First-principles data

crystal & system & method & remark & W-H distance of the bond formed in the reaction, in the product geometry [Å] \\
\hline
amorphous Al$_2$O$_3$ with 7.2 OH per square nanometre, following O-H* + WCl$_5$ → O-WCl$_4$* + HCl & reaction WCl4* + H2 → WHCl3* + HCl, 1.11 nm² cell & r²SCAN+rVV10 & one patch of a glass that a learned potential made; the precursor's own reaction is doubtful; the slab has a lower form & 1.68 \\